ordered W₀.₁₂₅Mo₀.₈₇₅ (space group #123); r2SCAN meta-GGA; net magnetic moment μ 0.00 μ_B/atom
SrMnN₂ (space group #14); r2SCAN meta-GGA; bulk modulus 92 GPa
WC-type MoC; r2SCAN meta-GGA; net magnetic moment μ 0.00 μ_B/atom
Ta₄CoGe (space group #124); r2SCAN meta-GGA; modulus of rigidity 130 GPa; modulus of elasticity in tension 327 GPa
CaHfIr₂ (space group #225); r2SCAN meta-GGA; net magnetic moment μ 0.00 μ_B/atom
Ba₁₅Hf₁₆SnO₄₈ (space group #160), spin-paired calculation; r2SCAN0; mass per unit volume 8.36 g/cc
Co2TaGa (space group Fm-3m); r2SCAN meta-GGA; largest atom-resolved magnetic moment 1.16 μB; magnetization 0.45 T; magnitude of the spin polarization at the Fermi level 100 %; energy by which FM order is favored over the best competing order 130 meV per magnetic atom
Zr₄BN₃ (space group #12), rich: N; r2SCAN meta-GGA; E_surf for the lowest-energy termination of the most easily formed face in the N-rich limit 1.55 J/m²; work function Φ for the most stable facet and termination at the N-rich limit 2.74 eV